Computed values

PET-OMAD-S (machine-learned potential) run on orthorhombic Zr2MoGe6 in C222, #21 (remark: without LO-TO splitting) finished: maximum zone-center phonon frequency (no LO-TO splitting) = 260 cm-1
PET-OMat-S (machine-learned potential) run on SrCaZn2Si2 in P-3m1 (remark: without LO-TO splitting) finished: maximum zone-center phonon frequency (no LO-TO splitting) = 296 cm-1
MACE-MPA-0 (machine-learned potential) run on tetragonal MgCo5Ga4 in P4/mmm, #123 (remark: without LO-TO splitting) finished: maximum zone-center phonon frequency (no LO-TO splitting) = 297 cm-1
PBEsol run on hexagonal LaCu3Ge2 in P63/mmc, #194 (remark: without LO-TO splitting) finished: maximum zone-center phonon frequency (no LO-TO splitting) = 237 cm-1
PBEsol run on orthorhombic MnCo2Ga8 in Cmmm, #65 (remark: without LO-TO splitting) finished: maximum zone-center phonon frequency (no LO-TO splitting) = 319 cm-1
r2SCAN run on MgAg2GeSe4 in I-4 (remark: without LO-TO splitting) finished: maximum zone-center phonon frequency (no LO-TO splitting) = 279 cm-1
PBEsol run on tetragonal MgYAu2 in P4/mmm, #123 (remark: without LO-TO splitting) finished: maximum zone-center phonon frequency (no LO-TO splitting) = 238 cm-1
PET-MAD-S 1.6 (machine-learned potential) run on tetragonal Ti5AuIn4 in P4/mmm, #123 (remark: without LO-TO splitting) finished: maximum zone-center phonon frequency (no LO-TO splitting) = 231 cm-1
PET-OMat-S (machine-learned potential) run on trigonal Ag2Cu7 in P-31m, #162 (remark: without LO-TO splitting) finished: maximum zone-center phonon frequency (no LO-TO splitting) = 220 cm-1
PET-OMAD-S (machine-learned potential) run on Zr6In2N in Fm-3m (remark: without LO-TO splitting) finished: maximum zone-center phonon frequency (no LO-TO splitting) = 518 cm-1
PET-MAD-S 1.6 (machine-learned potential) run on orthorhombic SrYAgSTe2 in Cmcm, #63 (remark: without LO-TO splitting) finished: maximum zone-center phonon frequency (no LO-TO splitting) = 232 cm-1
PBEsol run on cubic LaYNiCu in F-43m, #216 (remark: without LO-TO splitting) finished: maximum zone-center phonon frequency (no LO-TO splitting) = 135 cm-1
PBEsol run on monoclinic Ti2HgBr4 in C2/m, #12 (remark: without LO-TO splitting) finished: maximum zone-center phonon frequency (no LO-TO splitting) = 331 cm-1
SevenNet-l3i5 (machine-learned potential) run on orthorhombic LaFe2PN in Cmcm, #63 (remark: without LO-TO splitting) finished: maximum zone-center phonon frequency (no LO-TO splitting) = 390 cm-1
PBEsol run on monoclinic Fe2Pd8Au in C2/m, #12 (remark: without LO-TO splitting) finished: maximum zone-center phonon frequency (no LO-TO splitting) = 223 cm-1
PBEsol run on tetragonal Pt2Cu3 in P42/m, #84 (remark: without LO-TO splitting) finished: maximum zone-center phonon frequency (no LO-TO splitting) = 234 cm-1
EAM (force field) run on Co7Ni2 in P-31m (remark: without LO-TO splitting) finished: maximum zone-center phonon frequency (no LO-TO splitting) = 292 cm-1
SevenNet-l3i5+D3(BJ) (machine-learned potential) run on AcSbOSe2 in P4/nmm (remark: without LO-TO splitting) finished: maximum zone-center phonon frequency (no LO-TO splitting) = 440 cm-1
PET-OMAD-S (machine-learned potential) run on monoclinic Ti3Cu2Al4 in C2/m, #12 (remark: without LO-TO splitting) finished: maximum zone-center phonon frequency (no LO-TO splitting) = 414 cm-1
MACE-MPA-0 (machine-learned potential) run on tetragonal RuNi4Al5 in P4/mmm, #123 (remark: without LO-TO splitting) finished: maximum zone-center phonon frequency (no LO-TO splitting) = 354 cm-1
PBEsol run on tetragonal YTaAl in P4/nmm, #129 (remark: without LO-TO splitting) finished: maximum zone-center phonon frequency (no LO-TO splitting) = 299 cm-1
SevenNet-0 (machine-learned potential) run on tetragonal Sr4Mg3 in I4/mmm, #139 (remark: without LO-TO splitting) finished: maximum zone-center phonon frequency (no LO-TO splitting) = 174 cm-1
SevenNet-l3i5 (machine-learned potential) run on monoclinic KTcO3 in P21/m, #11 (remark: without LO-TO splitting) finished: maximum zone-center phonon frequency (no LO-TO splitting) = 887 cm-1
PET-OMat-S (machine-learned potential) run on rhombohedral CoCu in R-3m, #166 (remark: without LO-TO splitting) finished: maximum zone-center phonon frequency (no LO-TO splitting) = 294 cm-1